compound, symmetry, case, theory, remark, result
rhombohedral Hg2Cd3S5, "R3m, No. 160", -, MS0, -, calculated smallest direct gap 0.473 eV
trigonal Mn3HgSe3Te, "P3m1, No. 156", -, r2SCAN meta-GGA, not the ground state; without LO-TO splitting, highest zone-center phonon 216 cm-1
orthorhombic InCuSrS3, "Cmcm, No. 63", -, r2SCAN meta-GGA, -, electron effective mass 0.25 m_e
tetragonal In3Cu3SiSe8, "P-4, No. 81", -, HSE06 hybrid DFT, -, calculated band gap 1.5 eV
Rb2Na2HgAs2, R-3m, -, DFT (PBEsol), doubtful, mean electronic relative permittivity 5.710; long-wavelength refractive index (mean over directions) 2.390
rhombohedral Al3Ga4NSb6, "R3m, No. 160", -, HSE06 hybrid DFT, -, formation energy -0.1 eV/atom
cubic Sn2LaBaO6, "Fm-3m, No. 225", using the BaLaAl2O6 cell parameters, LDA (VWN), "doubtful: the average over energy may be far from the value at the Fermi level itself, and can even change the other way", density of states within about 0.2 eV of the Fermi level 0.727 states/eV per atom
monoclinic Hg3CdTe2Se2, "C2, No. 5", -, DFT (PBEsol), -, shear modulus (Hill average) 14.26 GPa; Young's modulus (Hill average) 38.79 GPa; highest zone-centre vibration of the computed cell 178.6 cm⁻¹; energy of mixing from CdHg3Se4 and CdHg3Te4 in the I-42m structure 5.353 meV/atom; Poisson's ratio (Hill average) 0.360; longitudinal speed of sound in a polycrystal 2.959 km/s
rhombohedral Al2In5P4As3, "R3m, No. 160", biaxially strained by +1.6% in the (0001) plane, DFT (PBEsol), -, volume 26 Å³/atom
rhombohedral MoCu2Br6, "R-3, No. 148", "(0001) in-plane biaxial strain of +2.4%, no out-of-plane cell relaxation", PBEsol+SOC, -, magnetic moment 0.2 μB/atom
tetragonal RhCaSi3, "I4mm, No. 107", -, PET-OMAD-S (machine-learned potential), -, volume 17 Å³/atom
ScTiP2, P4/mmm, -, SevenNet-0 (machine-learned potential), -, formation energy -1.3 eV/atom
Ca3STe2, P-3m1, on the lattice of Sr3STe2, evGW0@r2SCAN, -, calculated band gap 3.6 eV
trigonal Sn3GeS6Se2, "P3m1, No. 156", -, optB86b-vdW, -, hole mass (harmonic mean over directions) 0.509 m_e
tetragonal Ga2SiSe, "I-42d, No. 122", -, r2SCAN meta-GGA, -, density 4.421 g/cm³; mean distance to the nearest neighbour 2.428 Å; lattice constant a 5.679 Å; lattice constant c 11.48 Å; mean distance from the Se site to its 4 nearest neighbours 2.558 Å
orthorhombic V2Sn2CGe3, "Pmm2, No. 25", -, HSE06 hybrid DFT, doubtful: the cell isn't fully relaxed, density of states within about 0.2 eV of the Fermi level 0.429 states/eV per atom; spin polarisation near the Fermi level 2.09 %; largest spin moment on one atom 2.356 μB
BaAgSeF, P4/nmm, +1% uniaxial strain along [100], PET-OMAD-S+D3(BJ) (machine-learned potential), without LO-TO splitting, highest zone-center phonon 266 cm-1
cubic V4MoZr, "F-43m, No. 216", -, AM05, -, volume 15 Å³/atom
MnCu2Al3, Cmmm, -, DFT (PBEsol), -, magnetic moment 0.0 μB/atom
Sn3Si7, I-4m2, -, r2SCAN meta-GGA, -, volume 24 Å³/atom
Ba2ScBiO6, R-3, -, DFT (PBEsol), -, lowest optical phonon at the zone centre (negative if imaginary) 15.41 cm⁻¹; mean electronic relative permittivity 5.181; long-wavelength refractive index (mean over directions) 2.276
trigonal Si5C, "P3m1, No. 156", -, LAK, -, volume 17 Å³/atom
tetragonal In2Cu, "P4/mmm, No. 123", -, r2SCAN meta-GGA, -, volume 21 Å³/atom
tetragonal BiMgRb, "P4/nmm, No. 129", -, PBEsol+D3, -, hole mass (harmonic mean over directions) 0.397 m_e